DFT results

[DFT-r2SCAN] Al2Mg4Te7 in C2, #5: E_f = -0.86 eV/atom